Computed values

| formula | symmetry | case | functional | remark | result |
|---|---|---|---|---|---|
| AlInMgTe₄ | I4̄, #82 | V_Al center | r2SCAN+rVV10 with HSE06 band edges | - | number of singly occupied orbitals in the +3 charge state 0.00; number of singly occupied orbitals in the +2 charge state 1; number of singly occupied orbitals in the +1 charge state 0.00; number of singly occupied orbitals in the 0 charge state 1; number of singly occupied orbitals in the -2 charge state 1; number of singly occupied orbitals in the -3 charge state 0.00 |
| 2H-MoS₂ | - | Hf_Mo center | r2SCAN+rVV10 with HSE06 band edges | - | number of singly occupied orbitals in the 0 charge state 0.00; number of singly occupied orbitals in the -1 charge state 1; number of singly occupied orbitals in the -2 charge state 0.00 |
| ordered Mg₀.₈Cd₀.₂S | I4̄m2, #119 | In_Cd center | r2SCAN with HSE06 band edges | further charges may be stable | number of singly occupied orbitals in the +1 charge state 0.00; number of singly occupied orbitals in the 0 charge state 1 |
| ordered Mg₀.₅Cd₀.₅Te₀.₇₅Se₀.₂₅ | C2, #5 | Co_Mg center | r2SCAN+rVV10 with HSE06 band edges | - | number of singly occupied orbitals in the +1 charge state 4; number of singly occupied orbitals in the 0 charge state 3; number of singly occupied orbitals in the -1 charge state 2 |
| Ga3AlP4 | I-42m | P vacancy | r2SCAN with HSE06 band edges | further charges may be stable | number of singly occupied orbitals in the +3 charge state 0.00; number of singly occupied orbitals in the +1 charge state 0.00; number of singly occupied orbitals in the 0 charge state 1; number of singly occupied orbitals in the -1 charge state 0.00; number of singly occupied orbitals in the -2 charge state 1; number of singly occupied orbitals in the -3 charge state 0.00 |
| S₄Sc₂Sr | Pnma, #62 | Mn_Sc center, on the 4c site with fractional coordinates (0.08, 0.25, 0.9) | r2SCAN with HSE06 band edges | - | number of singly occupied orbitals in the +1 charge state 3; number of singly occupied orbitals in the 0 charge state 4; number of singly occupied orbitals in the -1 charge state 5 |
| cubic K₃Sb | - | V_Sb center | r2SCAN+rVV10 with HSE06 band edges | - | number of singly occupied orbitals in the +2 charge state 1; number of singly occupied orbitals in the +1 charge state 0.00 |
| BS₃Tl₃ | P2₁/m, #11 | V_Tl center, Wyckoff 2e, x = 0.17, y = 0.25, z = 0.02 | r2SCAN with HSE06 band edges | further charges may be stable | number of singly occupied orbitals in the 0 charge state 1; number of singly occupied orbitals in the -1 charge state 0.00 |